DFT results

Ba2AgCu (R3m) (ε_biax = -1% in the (11-20) plane) was studied in BEEF-vdW, where its average DOS within approximately ±0.2 eV of the Fermi level equals 0.738 states/eV per atom, its Fermi-surface average of v_F equals 3.478 10⁵ m/s, its E_strain equals 0.805 meV per atom and its ⟨σ_∥⟩ (tension positive) equals -0.288 GPa.

Mg3ZnGe2O8 (R-3m) was studied in rigid-ion Morse (force field), where its VRH shear modulus G equals 86.42 GPa, its polycrystalline Young's modulus (Hill) equals 222.3 GPa, its elastic stiffness coefficient c11 equals 298.4 GPa, its elastic stiffness coefficient c12 equals 117.9 GPa, its elastic stiffness coefficient c13 equals 102.4 GPa and its elastic stiffness coefficient c33 equals 316.8 GPa.

Within r2SCAN meta-GGA, BaSr3I4Br4 (Pm) is found to have a static dielectric constant of 10.9.

η-AuSn4 (Ccce) (uniaxially strained by +1.6% along [001]) was studied in GGA-PBEsol (remark: without LO-TO splitting), where its highest-frequency Γ mode without LO–TO splitting equals 139 cm⁻¹.